[transition-state theory on ωB97M-V//r2SCAN+rVV10] a-SiO2 with an OH site density of 4.1 sites/nm², reaction O-H* + MoO2Cl2 → O-MoO2Cl* + HCl at a full inhibitor layer of dichlorodimethylsilane (bound by SiMe2Cl2 + H* → SiC2H6Cl* + HCl; 2.8 per nm²), at a gas pressure of 10 Pa, in a 1.45 nm² simulation cell (remark: not checked against measurements; one patch of a glass that a learned potential made; the slab has a lower form; with estimated vibrations): log10 of the net rate per site in s⁻¹ at 250 °C, for this reaction in the absence of competing ones = -5.1, log10 of the net rate per site in s⁻¹ at 400 °C, for this reaction in the absence of competing ones = -4.1, log10 of the net rate per site in s⁻¹ at 550 °C, for this reaction in the absence of competing ones = -3.5
[transition-state theory on optB88-vdW//r2SCAN+rVV10] a-HfO2 with an OH site density of 6.7 sites/nm², reaction [C4H9S]* + Hf(MeCp)2Me2 → Me* + [C4H9S]Hf(MeCp)2Me (Hf(MeCp)2Me2 = dimethylbis(methylcyclopentadienyl)hafnium) at a full inhibitor layer of butanethiol (bound by BuSH + OH* → C4H9S* + H2O; 3.3 per nm²), at a gas pressure of 10 Pa, in a 1.19 nm² simulation cell (remark: not checked against measurements; an unconfirmed saddle; in the adsorbed product the ligand only bridges to the surface; one patch of a glass that a learned potential made; the separated products may be too high; with estimated vibrations): log10 of the net rate per site in s⁻¹ at 150 °C, for this reaction in the absence of competing ones = -9.2, log10 of the net rate per site in s⁻¹ at 250 °C, for this reaction in the absence of competing ones = -8.1, log10 of the net rate per site in s⁻¹ at 350 °C, for this reaction in the absence of competing ones = -7.4
[transition-state theory on rev-vdW-DF2//r2SCAN+rVV10] non-crystalline Si3N4 with 4.3 surface NH2 and 4.3 surface NH per square nanometer, reaction N-[C2H6ClSi]* + MoO2Cl2 → N-MoOCl2(O[C2H6ClSi])* at a full inhibitor layer of dichlorodimethylsilane (bound by SiMe2Cl2 + H* → SiC2H6Cl* + HCl; 2.6 per nm²), less one molecule per cell,, at a gas pressure of 10 Pa, in a 1.16 nm² simulation cell (remark: not checked against measurements; its edge-sharing tetrahedra may be unusually reactive; one patch of a glass that a learned potential made; the slab has a lower form; with estimated vibrations): log10 of the net rate per site in s⁻¹ at 250 °C, for this reaction in the absence of competing ones = -15.5, log10 of the net rate per site in s⁻¹ at 400 °C, for this reaction in the absence of competing ones = -12.1, log10 of the net rate per site in s⁻¹ at 550 °C, for this reaction in the absence of competing ones = -10.5
[transition-state theory on ωB97M-V//r2SCAN+rVV10] amorphous Al2O3 with 7.2 OH per nm², reaction Mo(CO)6 → Mo(CO)5* + CO at a full inhibitor layer of iodoethane (bound by EtI + H* → C2H5* + HI; 4.5 per nm²), less one molecule per cell,, 1.11 nm² cell, gas at 10 Pa (remark: not checked against measurements; an unconfirmed saddle; one patch of a glass that a learned potential made; the separated products may be too high; the slab has a lower form; with estimated vibrations): log10 of the net rate per site in s⁻¹ at 150 °C, for this reaction in the absence of competing ones = -9.1, log10 of the net rate per site in s⁻¹ at 250 °C, for this reaction in the absence of competing ones = -7.4, log10 of the net rate per site in s⁻¹ at 350 °C, for this reaction in the absence of competing ones = -6.3
[transition-state theory on rev-vdW-DF2//r2SCAN+rVV10] bare tungsten(110), reaction [C6H5N]H* + Ta(NMe2)5 → [C6H5N]Ta(NMe2)4* + HNMe2 (Ta(NMe2)5 = pentakis(dimethylamido)tantalum) at a full inhibitor layer of aniline (bound by aniline → C6H6N* + ½ H2; 2.0 per nm²), at a gas pressure of 10 Pa, in a 1.48 nm² simulation cell (remark: not checked against measurements; an unconfirmed saddle; with estimated vibrations): log10 of the net rate per site in s⁻¹ at 150 °C, for this reaction in the absence of competing ones = -3.7, log10 of the net rate per site in s⁻¹ at 250 °C, for this reaction in the absence of competing ones = -4.2, log10 of the net rate per site in s⁻¹ at 350 °C, for this reaction in the absence of competing ones = -4.5
[transition-state theory on optB88-vdW//r2SCAN+rVV10] bare ruthenium(0001), reaction [C4H9S]* + Ru(tmm)(CO)3 → [C4H9S]Ru(tmm)(CO)2* + CO (Ru(tmm)(CO)3 = tricarbonyl(trimethylenemethane)ruthenium) at a full inhibitor layer of butanethiol (bound by BuSH → C4H9S* + ½ H2; 5.7 per nm²), less one molecule per cell,, at a gas pressure of 10 Pa, in a 1.57 nm² simulation cell (remark: not checked against measurements; from a constrained structure, not a true saddle; other bonds change too; the true top may be higher; with estimated vibrations): log10 of the net rate per site in s⁻¹ at 150 °C, for this reaction in the absence of competing ones = -16.7, log10 of the net rate per site in s⁻¹ at 250 °C, for this reaction in the absence of competing ones = -13.8, log10 of the net rate per site in s⁻¹ at 350 °C, for this reaction in the absence of competing ones = -11.7
[transition-state theory on r2SCAN+rVV10] amorphous MoO3 with 4.1 OH per nm² (a model of molybdenum's native oxide), reaction Ru(C6H6)(chd) → C12H13Ru* + H* (by C-H scission; Ru(C6H6)(chd) = (benzene)(1,3-cyclohexadiene)ruthenium), 1.46 nm² cell, gas at 10 Pa (remark: this method missed its lab check on sticking probabilities; a by-product's leaving isn't counted; a lower path may exist; an upper limit; its electronic state is in doubt; one patch of a glass that a learned potential made; the product can fall back, so it assumes a further step that takes 1 s; with estimated vibrations): log10 of the net rate per site in s⁻¹ at 150 °C, for this reaction in the absence of competing ones = -8.9, log10 of the net rate per site in s⁻¹ at 250 °C, for this reaction in the absence of competing ones = -7.4, log10 of the net rate per site in s⁻¹ at 350 °C, for this reaction in the absence of competing ones = -7.0, log10 of the net rate per site in s⁻¹ at 450 °C, for this reaction in the absence of competing ones = -8.1
[transition-state theory on optB88-vdW//r2SCAN+rVV10] clean (100) surface of TiN, reaction [C8H10N]* + Ru(EtCp)2 → EtCp* + [C8H10N]Ru(EtCp)* (Ru(EtCp)2 = bis(ethylcyclopentadienyl)ruthenium) at a full inhibitor layer of N,N-dimethylaniline (bound by PhNMe2 → C8H10N* + ½ H2; 2.2 per nm²), less one molecule per cell,, at a gas pressure of 10 Pa, in a 1.78 nm² simulation cell (remark: not checked against measurements; from a constrained structure, not a true saddle; its electronic state is in doubt; the final products' energy is unknown; with estimated vibrations): log10 of the net rate per site in s⁻¹ at 150 °C, for this reaction in the absence of competing ones = -51.3, log10 of the net rate per site in s⁻¹ at 250 °C, for this reaction in the absence of competing ones = -39.3, log10 of the net rate per site in s⁻¹ at 350 °C, for this reaction in the absence of competing ones = -32.8
[transition-state theory on rev-vdW-DF2//r2SCAN+rVV10] hydroxylated m-ZrO2(-111) with 4.5 × 10¹⁴ bridging OH/cm², reaction O-[C3H9Si]* + Zr(NMe2)4 → O-Zr(NMe2)3* + [C3H9Si]NMe2 (Zr(NMe2)4 = tetrakis(dimethylamido)zirconium) at a full inhibitor layer of (dimethylamino)trimethylsilane (bound by SiMe3(NMe2) + H* → SiC3H9* + C2H7N; 3.0 per nm²), at a gas pressure of 10 Pa, in a 1.33 nm² simulation cell (remark: not checked against measurements; a higher saddle may lie on the way; from a constrained structure, not a true saddle; with estimated vibrations): log10 of the net rate per site in s⁻¹ at 150 °C, for this reaction in the absence of competing ones = -46.1, log10 of the net rate per site in s⁻¹ at 250 °C, for this reaction in the absence of competing ones = -38.9, log10 of the net rate per site in s⁻¹ at 350 °C, for this reaction in the absence of competing ones = -34.0